compound, space group, method, remark, conduction-band effective mass [m_0]
digallium triselenide (Ga2Se3), "C2/m, no. 12", rVV10, -, 0.11
MnTl2Br4Cl2, "I4/mmm, no. 139", PBEsol, -, 0.50
Rh2P2SeS, P21, PBEsol, doubtful, 1.07
LiCsSeO4, "F-43m, no. 216", TM, -, 0.58
AgCuB2Se4, "I-4, no. 82", HSE06, -, 0.49
CuBaBSe3, "C2/m, no. 12", HSE06, -, 0.43
Nb4NaK3O12, "Im-3m, no. 229", r²SCAN, doubtful, 0.41
AlRuNbMg, "F-43m, no. 216", r²SCAN, -, 0.32